Calculated properties

Compound, Space group, System, Method, Remark, Result
tetragonal Mo2Ni, I4/mcm, -, BEEF-vdW, -, volume per atom 14.3 Å3/atom
tetragonal HfZrMoPt, P4mm, -, WC, doubtful: it includes the strain energy of another functional's geometry, formation energy per atom -0.63 eV atom⁻¹
tetragonal AgAl, I41/amd, in the AgIn lattice, DFT-r2SCAN, doubtful, ⟨vF⟩ 10.34 10⁵ m/s
tetragonal B2NP, I-42d, biaxially strained by -3.6% in the (001) plane, DFT-r2SCAN, -, lattice parameter along the a axis 3.967 Å; cell parameter along the c axis 8.261 Å; density 3.402 g cm⁻³; nearest-neighbor distance averaged over all atoms 1.684 Å; minimum first-shell coordination distance d_min of N 1.616 Å; distance from nitrogen to the furthest atom in its first coordination sphere 1.616 Å
rhombohedral ordered Mg0.2Cd0.8Se, R3m, biaxially strained by -1.2% in the (0001) plane, DFT-HSE06, -, lattice parameter along the a axis 4.268 Å; cell parameter along the c axis 53.37 Å; density 5.141 g cm⁻³; nearest-neighbor distance averaged over all atoms 2.623 Å; minimum first-shell coordination distance d_min of Se 2.576 Å; distance from selenium to the furthest atom in its first coordination sphere 2.657 Å
Sr2P, I41/amd, -, optB88-vdW, -, electronic density of states near the Fermi level (within about 0.2 eV) 0.810 states/eV per atom
ZrPd3B, Pm-3m, -, MACE-MPA-0 (machine-learned potential), -, formation energy per atom -0.36 eV atom⁻¹
tetragonal ordered AlAs0.5Sb0.5, P-4m2, -, DFT-PBEsol, doubtful, static k value 13.0
monoclinic ordered Si0.5Sn0.25Ge0.25, Cc, "ε_[001] = -2%, uniaxial", DFT-r2SCAN, -, elastic strain energy 3.967 meV per atom; σ_uniaxial (tensile > 0) -2.648 GPa
cubic Bi3GaO, Pm-3m, -, DFT-r2SCAN, -, electronic density of states near the Fermi level (within about 0.2 eV) 0.846 states/eV per atom
cubic TiRuFeGe, F-43m, "ε_[001] = +3%, uniaxial", revTPSS, -, elastic strain energy 8.520 meV per atom; σ_uniaxial (tensile > 0) 9.213 GPa
tetragonal Mg2Y6Ga3Si, I4mm, biaxially strained by -0.8% in the (001) plane, DFT-r2SCAN, -, relative change in the (001) interplanar spacing 1.027 %
tetragonal Hf4SnPbAs6, I-42m, -, DFT-HSE06, -, computed band gap 0.00 eV
rhombohedral MoCu2, R-3m, -, BEEF-vdW, -, volume per atom 13.8 Å3/atom
KNaPb2Br6, R3, -, DFT-r2SCAN, -, volume per atom 36.1 Å3/atom
triclinic NaAlP2Se3S3, P1, -, PET-OMat-S+D3(BJ) (machine-learned potential), -, formation energy per atom -0.61 eV atom⁻¹